Computed values

amorphous In-Ga-Zn-O (In:Ga:Zn = 5:1:6), metal with a share of the trapped electrons at an O vacancy holding one H (charge -1; with two electrons trapped on metals) / DFT-r2SCAN (remark: such values missed their lab check, which had only other elements; a learned potential made the glass; most sites may ionize in a larger cell; some sites aren't minima in HSE06; some sites include a lasting rearrangement of the glass; most sites are probably less stable than at charge +1) / mean absolute nuclear quadrupole coupling constant C_Q of indium-115 across 29 sites where that atom is indium: 263 MHz / ¹¹⁵In quadrupole coupling e²qQ/h (C_Q), smallest magnitude among 29 sites occupied by In: 88 MHz / maximum magnitude of the ¹¹⁵In quadrupolar coupling constant C_Q over 29 In sites: 561 MHz / site-to-site variation in the absolute ¹¹⁵In quadrupole coupling constant C_Q (1σ, 29 indium sites): 93 MHz / mean absolute nuclear quadrupole coupling constant C_Q of indium-115 across the 10 sites with 3 bonded oxygen neighbours: 325 MHz / average absolute quadrupolar coupling constant C_Q of In-115, 5 sites bonded to 3 O and 1 H: 267 MHz
amorphous In-Zn oxide (In:Zn = 2:1), metal with a share of the trapped electrons at an O vacancy holding one H (charge -1; with two electrons trapped on metals) / DFT-r2SCAN (remark: such values missed their lab check, which had only other elements; a learned potential made the glass; most sites may ionize in a larger cell; some sites aren't minima in HSE06; some sites include a lasting rearrangement of the glass; most sites are probably less stable than at charge +1) / mean absolute nuclear quadrupole coupling constant C_Q of indium-115 across 32 sites where that atom is indium: 237 MHz / ¹¹⁵In quadrupole coupling e²qQ/h (C_Q), smallest magnitude among 32 sites occupied by In: 100 MHz / maximum magnitude of the ¹¹⁵In quadrupolar coupling constant C_Q over 32 In sites: 493 MHz / site-to-site variation in the absolute ¹¹⁵In quadrupole coupling constant C_Q (1σ, 32 indium sites): 89 MHz / mean absolute nuclear quadrupole coupling constant C_Q of indium-115 across the 5 sites with 3 bonded oxygen neighbours: 312 MHz / average absolute quadrupolar coupling constant C_Q of In-115, 8 sites bonded to 3 O and 1 H: 230 MHz
amorphous In-Ga-Zn-O (In:Ga:Zn = 2:1:1), nearest metal to an H on metal at an O vacancy holding one H (charge +1) / LAK on r²SCAN geometries (remark: such values missed their lab check, which had only other elements; a learned potential made the glass; some sites include a lasting rearrangement of the glass) / mean absolute nuclear quadrupole coupling constant C_Q of indium-115 across 9 sites where that atom is indium: 244 MHz / ¹¹⁵In quadrupole coupling e²qQ/h (C_Q), smallest magnitude among 9 sites occupied by In: 110 MHz / maximum magnitude of the ¹¹⁵In quadrupolar coupling constant C_Q over 9 In sites: 398 MHz / site-to-site variation in the absolute ¹¹⁵In quadrupole coupling constant C_Q (1σ, 9 indium sites): 111 MHz / average absolute quadrupolar coupling constant C_Q of In-115, 6 sites bonded to 4 O and 1 H: 277 MHz / average absolute quadrupolar coupling constant C_Q of In-115, 3 sites bonded to 5 O and 1 H: 180 MHz
amorphous In-Ga-Zn-O (In:Ga:Zn = 2:1:3), nearest metal to an H on metal at an O vacancy holding two H (charge 0) / DFT-r2SCAN (remark: such values missed their lab check, which had only other elements; a learned potential made the glass) / mean absolute nuclear quadrupole coupling constant C_Q of indium-115 across 7 sites where that atom is indium: 235 MHz / ¹¹⁵In quadrupole coupling e²qQ/h (C_Q), smallest magnitude among 7 sites occupied by In: 115 MHz / maximum magnitude of the ¹¹⁵In quadrupolar coupling constant C_Q over 7 In sites: 459 MHz / site-to-site variation in the absolute ¹¹⁵In quadrupole coupling constant C_Q (1σ, 7 indium sites): 114 MHz / average absolute quadrupolar coupling constant C_Q of In-115, 3 sites bonded to 4 O and 1 H: 319 MHz / average absolute quadrupolar coupling constant C_Q of In-115, 4 sites bonded to 5 O and 1 H: 173 MHz
non-crystalline In-Zn oxide of metal composition In:Zn = 1:1, nearest metal to an H on metal at an O vacancy holding two H (charge +2) / HSE06 on r²SCAN geometries (remark: such values missed their lab check, which had only other elements; a learned potential made the glass; some sites include a lasting rearrangement of the glass) / mean absolute nuclear quadrupole coupling constant C_Q of indium-115 across 4 sites where that atom is indium: 163 MHz / ¹¹⁵In quadrupole coupling e²qQ/h (C_Q), smallest magnitude among 4 sites occupied by In: 110 MHz / maximum magnitude of the ¹¹⁵In quadrupolar coupling constant C_Q over 4 In sites: 204 MHz / site-to-site variation in the absolute ¹¹⁵In quadrupole coupling constant C_Q (1σ, 4 indium sites): 47 MHz